PBEsol0 predicts that the S_F defect (3-fold site) in orthorhombic KCd2F5 (Immm, orthorhombic) (1 in 20) (remark: doubtful) has a calculated largest energy gap near the Fermi level of 2.703 eV. DFT (LDA) gives tetragonal Ba2F2BrI (P4mm, tetragonal) a calculated largest energy gap near the Fermi level of 4.188 eV and a calculated HOMO-LUMO energy gap ΔE_HL of 4.188 eV. DFT-r2SCAN gives Ru substituting for Fe in SrSc2FeO6 (R-3) (1 in 4) a near-E_F spin polarization of 94.74 %. DFT-r2SCAN gives the neutral V_Au defect (site 2 of 2) in hexagonal SrAuAs (P-6m2, hexagonal) (36-atom cell) a D(E) averaged from about 0.4 eV below to about 0.4 eV above E_F of 0.117 states/eV per atom. PET-MAD-S 1.6 (machine-learned potential) predicts that monoclinic MgYAg6 (C2/m, monoclinic) has a Voigt–Reuss–Hill shear modulus of 25.64 GPa, a Hill-averaged Young's modulus of 69.22 GPa and a Poisson's ratio ν_H in the Hill approximation of 0.350. DFT (LDA) gives MgCo2AsP (Fmm2) a D(E) averaged from about 0.4 eV below to about 0.4 eV above E_F of 0.608 states/eV per atom. DFT-PBEsol predicts that the (010) surface of CsNa2F3 (Immm) (4.6 Å film) has a surface energy of 0.26 J m⁻². DFT (LDA) predicts that a two-dimensional structure of monoclinic TaSe3 (P2_1/m, monoclinic) (2 layers) has an electron work function of 5.22 eV. r2SCAN+SOC predicts that the neutral V_La defect in orthorhombic LaZn4 (Cmcm, orthorhombic) (30-atom cell, Zn-rich) (remark: doubtful: it includes the strain energy of another functional's geometry) has an E_form of 2.08 eV. DFT-PBEsol gives the C_N defect (next to 4 In) in triclinic In2AlNP2 (P1, triclinic) (1 in 4) an energy of substitution of 2.10 eV. HSE12s gives tetragonal Ag2Zn2Sn (101) (P4/mbm, tetragonal) (10.7 Å film) an electron work function of 4.13 eV. optB88-vdW gives monoclinic NaLiZnSe2 (010) (C2/m, monoclinic) (8.1 Å film) (remark: doubtful: it includes the strain energy of another functional's geometry) a surface energy of 0.57 J m⁻². DFT-PBEsol gives monoclinic ordered Cs0.2K0.8H (100) (C2/m, monoclinic) (11.7 Å film) a surface energy of 0.31 J m⁻². DFT-HSE06 gives tetragonal Sc2Au3Ag (P4mm, tetragonal) (remark: doubtful: it includes the strain energy of another functional's geometry) an E_form of -0.75 eV per atom. PBEsol+DMFT gives orthorhombic VNbO4 (Pmma, orthorhombic) a maximum PM-phase persistent d-shell moment of 1.876 Bohr magnetons and a largest instantaneous d-shell moment m_inst of 2.155 Bohr magnetons. TM predicts that SrMg6Zn4 (P-6m2) has a D(E) averaged from about 0.4 eV below to about 0.4 eV above E_F of 0.381 states/eV per atom.